[r2SCAN+rVV10] orthorhombic Sr5Sn2As6 (space group Pbam): calculated density = 5.00 g/cm³, ΔE vs. competing phases = -17 meV atom⁻¹, E_coh per atom = 3.79 eV atom⁻¹
[r2SCAN+rVV10] tetragonal MgZrN2 (space group I41/amd): calculated density = 5.24 g/cm³, ΔE vs. competing phases = -113 meV atom⁻¹, E_coh per atom = 6.02 eV atom⁻¹
[r2SCAN+rVV10] hexagonal Mg2RuSi (space group P63/mmc): calculated density = 4.41 g/cm³, ΔE vs. competing phases = 52 meV atom⁻¹, E_coh per atom = 4.11 eV atom⁻¹, total DOS at the Fermi energy = 0.59 per eV per atom
[r2SCAN] CaCN2 (space group R-3m): calculated density = 2.30 g/cm³, ΔE vs. competing phases = -453 meV atom⁻¹, E_coh per atom = 5.84 eV atom⁻¹ [experimental value: density 2.29 g/cm³ (given as specific gravity)]
[r2SCAN+rVV10] Zn2SiO4-III (space group Pnma): calculated density = 4.33 g/cm³, ΔE vs. competing phases = 14 meV atom⁻¹, E_coh per atom = 5.07 eV atom⁻¹ [experimental value: Zn2SiO4 (willemite, R-3): density 4.17 g/cm³ (X-ray density from cell)]
[r2SCAN] Hf2PdSb3 (space group P-4m2): calculated density = 10.36 g/cm³, ΔE vs. competing phases = 85 meV atom⁻¹, total DOS at the Fermi energy = 0.45 per eV per atom
[r2SCAN] delafossite CuAlO2 (space group R-3m): calculated density = 5.15 g/cm³, ΔE vs. competing phases = -28 meV atom⁻¹, E_coh per atom = 5.58 eV atom⁻¹ [experimental value: density 5.06 g/cm³ (delafossite)]
[r2SCAN+rVV10] trigonal InSn2Te3 (space group P-3m1): calculated density = 6.55 g/cm³, ΔE vs. competing phases = 29 meV atom⁻¹, E_coh per atom = 3.13 eV atom⁻¹, total DOS at the Fermi energy = 0.35 per eV per atom
[optB86b-vdW] trigonal Mg2ZrN2 (space group P-3m1): calculated density = 4.09 g/cm³, ΔE vs. competing phases = 80 meV atom⁻¹, total DOS at the Fermi energy = 0.25 per eV per atom
[r2SCAN] hexagonal ScMnSi (space group P-62m): calculated density = 4.30 g/cm³, ΔE vs. competing phases = 8 meV atom⁻¹, E_coh per atom = 4.64 eV atom⁻¹, total DOS at the Fermi energy = 0.56 per eV per atom [experimental value: density 4.44 g/cm³ (Fe2P type, X-ray density, X-ray diffraction)]
[r2SCAN] trigonal In7Pb2 (space group P-31m): calculated density = 8.16 g/cm³, ΔE vs. competing phases = 10 meV atom⁻¹, E_coh per atom = 2.48 eV atom⁻¹, total DOS at the Fermi energy = 0.46 per eV per atom
[r2SCAN+U] rhombohedral CaCrF6 (space group R-3): calculated density = 2.99 g/cm³, ΔE vs. competing phases = -20 meV atom⁻¹
[r2SCAN+rVV10] rhombohedral CaGeTe2 (space group R-3m): calculated density = 5.19 g/cm³, ΔE vs. competing phases = 101 meV atom⁻¹, E_coh per atom = 3.72 eV atom⁻¹
[r2SCAN] rhombohedral Lu3AlO6 (space group R-3): calculated density = 8.71 g/cm³, ΔE vs. competing phases = 33 meV atom⁻¹, E_coh per atom = 7.07 eV atom⁻¹
[r2SCAN] BaRh2Ga2 (space group Fddd): calculated density = 7.44 g/cm³, ΔE vs. competing phases = -61 meV atom⁻¹, E_coh per atom = 4.47 eV atom⁻¹, total DOS at the Fermi energy = 0.06 per eV per atom
[r2SCAN] hcp Dy: calculated density = 8.36 g/cm³, total DOS at the Fermi energy = 0.87 per eV per atom [experimental value: density 8.54 g/cm³ (hcp, 293 K)]
[r2SCAN] tetragonal Mn6Fe7 (space group I4/mmm): calculated density = 7.27 g/cm³, ΔE vs. competing phases = 27 meV atom⁻¹, E_coh per atom = 3.98 eV atom⁻¹, total DOS at the Fermi energy = 0.66 per eV per atom
[r2SCAN] tetragonal YCu2Sn2 (space group P4/nmm): calculated density = 7.44 g/cm³, ΔE vs. competing phases = 48 meV atom⁻¹, E_coh per atom = 4.05 eV atom⁻¹, total DOS at the Fermi energy = 0.30 per eV per atom
[r2SCAN] ZrCoBe (space group Cmcm): calculated density = 6.51 g/cm³, ΔE vs. competing phases = 54 meV atom⁻¹, E_coh per atom = 4.98 eV atom⁻¹, total DOS at the Fermi energy = 0.53 per eV per atom
[r2SCAN+U] orthorhombic Sr4Mn3O10 (space group Cmce): calculated density = 5.24 g/cm³, ΔE vs. competing phases = 4 meV atom⁻¹
[r2SCAN+rVV10] hexagonal Ga4TeSe3 (space group P63mc): calculated density = 5.15 g/cm³, ΔE vs. competing phases = 25 meV atom⁻¹, E_coh per atom = 3.43 eV atom⁻¹
[r2SCAN] monoclinic La2Be2O5 (space group C2/c): calculated density = 6.07 g/cm³, ΔE vs. competing phases = 10 meV atom⁻¹, E_coh per atom = 6.66 eV atom⁻¹ [experimental value: density 6.061 g/cm³ (monoclinic, single crystal, X-ray density, X-ray diffraction)]
[r2SCAN] tetragonal Sr3Ga2O6 (space group I4/mmm): calculated density = 5.53 g/cm³, ΔE vs. competing phases = 16 meV atom⁻¹, E_coh per atom = 5.20 eV atom⁻¹
[r2SCAN] cubic Ca6RuO8 (space group Fm-3m): calculated density = 3.72 g/cm³, ΔE vs. competing phases = 10 meV atom⁻¹, E_coh per atom = 5.60 eV atom⁻¹
[r2SCAN+rVV10] antifluorite Be2C: calculated density = 2.48 g/cm³, ΔE vs. competing phases = -297 meV atom⁻¹, E_coh per atom = 5.46 eV atom⁻¹ [experimental value: density 2.44 g/cm³ (given as specific gravity), cohesive energy 5.12 eV per atom (cubic, atomization energy from thermochemical data at 298 K)]
[r2SCAN+rVV10] tetragonal CsNa2AsO4 (space group I-42m): calculated density = 4.02 g/cm³, ΔE vs. competing phases = 28 meV atom⁻¹, E_coh per atom = 4.08 eV atom⁻¹
[r2SCAN+rVV10] orthorhombic Dy3Rh2In3 (space group Cmcm): calculated density = 9.55 g/cm³, ΔE vs. competing phases = 98 meV atom⁻¹
[r2SCAN+rVV10] HfTe4 (space group P4/mcc): calculated density = 7.32 g/cm³, ΔE vs. competing phases = 24 meV atom⁻¹, E_coh per atom = 3.91 eV atom⁻¹, total DOS at the Fermi energy = 0.19 per eV per atom
[r2SCAN+rVV10] Hg2Zn2TeSe3 (space group C2): calculated density = 6.95 g/cm³, ΔE vs. competing phases = 47 meV atom⁻¹, E_coh per atom = 2.40 eV atom⁻¹
[r2SCAN] monoclinic Sr3Si4 (space group C2/c): calculated density = 3.49 g/cm³, ΔE vs. competing phases = 12 meV atom⁻¹, E_coh per atom = 3.92 eV atom⁻¹, total DOS at the Fermi energy = 0.45 per eV per atom
[r2SCAN+rVV10] chalcopyrite MgSiP2: calculated density = 2.29 g/cm³, ΔE vs. competing phases = -78 meV atom⁻¹, E_coh per atom = 3.95 eV atom⁻¹ [experimental value: density 2.3 g/cm³ (chalcopyrite, 298 K, X-ray)]
[r2SCAN+rVV10] trigonal SrBi2O6 (space group P-31m): calculated density = 7.03 g/cm³, ΔE vs. competing phases = 34 meV atom⁻¹, E_coh per atom = 4.23 eV atom⁻¹